Computed values

one Cr atom adsorbed on Si(111) with each topmost Si atom capped by a single F / transition-state theory on PBEsol with r²SCAN+rVV10's prefactor (remark: the same calculation in r2SCAN+rVV10 missed its lab check on barriers; an idealized termination) / adatom hop rate per path along the easy diffusion direction at 25 °C: 7.2e+10 s⁻¹ / adatom hop rate per path along the easy diffusion direction at 100 °C: 1.6e+11 s⁻¹
a single W adatom on Mo(110) with Au in a quarter of its top layer / transition-state theory on RPBE with r²SCAN+rVV10's prefactor (remark: not checked against measurements; the adatom is metastable, as it's lower once it enters or rearranges the surface; the added element's arrangement is assumed) / adatom hop rate per path along the easy diffusion direction at 25 °C: 1.7e-10 s⁻¹ / adatom hop rate per path along the easy diffusion direction at 100 °C: 4.8e-06 s⁻¹ / adatom hop rate per path along the easy diffusion direction at 250 °C: 0.57 s⁻¹ / adatom hop rate per path along the easy diffusion direction at 400 °C: 370 s⁻¹
individual W adatom on Cu(111) at +1.5% (tensile) in-plane biaxial strain / transition-state theory on r²SCAN+rVV10 (remark: not checked against measurements; only a scale, as the barrier is under 3 kT) / adatom hop rate per path along the easy diffusion direction at 25 °C: 6.2e+11 s⁻¹ / adatom hop rate per path along the easy diffusion direction at 100 °C: 7.2e+11 s⁻¹ / adatom hop rate per path along the easy diffusion direction at 250 °C: 8.7e+11 s⁻¹ / adatom hop rate per path along the easy diffusion direction at 400 °C: 9.7e+11 s⁻¹
a single W adatom on Al(111) under 1.5% of biaxial compression / transition-state theory on RPBE (remark: not checked against measurements; the adatom is metastable, as it's lower once it enters or rearranges the surface; the prefactor is assumed, and may be tenfold off) / adatom hop rate per path along the easy diffusion direction at 25 °C: 1.9e+11 s⁻¹
a single Ti adatom on Rh(111) under 3% of biaxial tension / transition-state theory on RPBE with PBEsol's prefactor (remark: not checked against measurements) / adatom hop rate per path along the easy diffusion direction at 25 °C: 5.2e+07 s⁻¹ / adatom hop rate per path along the easy diffusion direction at 100 °C: 4.7e+08 s⁻¹ / adatom hop rate per path along the easy diffusion direction at 250 °C: 5.7e+09 s⁻¹ / adatom hop rate per path along the easy diffusion direction at 400 °C: 2.3e+10 s⁻¹
Mg/W(211) (single adatom) / transition-state theory on RPBE with PBEsol's prefactor (remark: the same calculation in r2SCAN+rVV10 missed its lab check on barriers) / adatom hop rate per path along the easy diffusion direction at 25 °C: 3.6e+08 s⁻¹ / adatom hop rate per path along the easy diffusion direction at 100 °C: 2.2e+09 s⁻¹ / adatom hop rate per path along the easy diffusion direction at 250 °C: 1.8e+10 s⁻¹ / adatom hop rate per path along the easy diffusion direction at 400 °C: 5.5e+10 s⁻¹
Pt/Ir(111) (single adatom, 3% biaxial compression) / transition-state theory on PBEsol with r²SCAN+rVV10's prefactor (remark: not checked against measurements) / adatom hop rate per path along the easy diffusion direction at 25 °C: 4.5e+07 s⁻¹ / adatom hop rate per path along the easy diffusion direction at 100 °C: 3.7e+08 s⁻¹ / adatom hop rate per path along the easy diffusion direction at 250 °C: 4.2e+09 s⁻¹ / adatom hop rate per path along the easy diffusion direction at 400 °C: 1.6e+10 s⁻¹
Rh/Mg(0001) (single adatom) / transition-state theory on RPBE with r²SCAN+rVV10's prefactor (remark: the same calculation in r2SCAN+rVV10 missed its lab check on barriers) / adatom hop rate per path along the easy diffusion direction at 25 °C: 1.1e+09 s⁻¹ / adatom hop rate per path along the easy diffusion direction at 100 °C: 5.4e+09 s⁻¹ / adatom hop rate per path along the easy diffusion direction at 250 °C: 3.2e+10 s⁻¹ / adatom hop rate per path along the easy diffusion direction at 400 °C: 8.5e+10 s⁻¹
Cu monomer on a monolayer of Ru strained pseudomorphically to Pt(111) / transition-state theory on PBEsol (remark: not checked against measurements; the added element's arrangement is assumed) / adatom hop rate per path along the easy diffusion direction at 25 °C: 1.4e+09 s⁻¹ / adatom hop rate per path along the easy diffusion direction at 100 °C: 6.2e+09 s⁻¹ / adatom hop rate per path along the easy diffusion direction at 250 °C: 3.5e+10 s⁻¹ / adatom hop rate per path along the easy diffusion direction at 400 °C: 9.3e+10 s⁻¹
single Y adatom supported on a WS2 monolayer sheet / transition-state theory on rev-vdW-DF2 (remark: the same calculation in r2SCAN+rVV10 missed its lab check on barriers; assumes that the spin changes freely along the path; the prefactor is assumed, and may be tenfold off) / adatom hop rate per path along the easy diffusion direction at 25 °C: 25000 s⁻¹ / adatom hop rate per path along the easy diffusion direction at 100 °C: 1.5e+06 s⁻¹ / adatom hop rate per path along the easy diffusion direction at 250 °C: 1.8e+08 s⁻¹ / adatom hop rate per path along the easy diffusion direction at 400 °C: 2.7e+09 s⁻¹
individual Au adatom on Ru(0001) at +1.5% (tensile) in-plane biaxial strain / transition-state theory on RPBE with r²SCAN+rVV10's prefactor (remark: not checked against measurements; only a scale, as the barrier is under 3 kT) / adatom hop rate per path along the easy diffusion direction at 100 °C: 5.8e+10 s⁻¹ / adatom hop rate per path along the easy diffusion direction at 250 °C: 1.3e+11 s⁻¹ / adatom hop rate per path along the easy diffusion direction at 400 °C: 2.1e+11 s⁻¹
Zn/Ni(100) (single adatom) / transition-state theory on RPBE (remark: the same calculation in r2SCAN+rVV10 missed its lab check on barriers) / adatom hop rate per path along the easy diffusion direction at 25 °C: 1.3e+06 s⁻¹ / adatom hop rate per path along the easy diffusion direction at 100 °C: 2.6e+07 s⁻¹ / adatom hop rate per path along the easy diffusion direction at 250 °C: 7.6e+08 s⁻¹ / adatom hop rate per path along the easy diffusion direction at 400 °C: 5e+09 s⁻¹